Calculations on Al2Ni9Zr [No. 123] with r²SCAN (remark: metallic, and in good metals electrons carry most of the heat) yield a bulk over shear modulus of 2.09, a longitudinal sound speed of 6.32 km/s, a transverse sound speed of 3.41 km/s, a mean sound speed of 3.81 km/s, a Debye temperature of 502 K and a minimum lattice thermal conductivity of 1.4 W/(m K).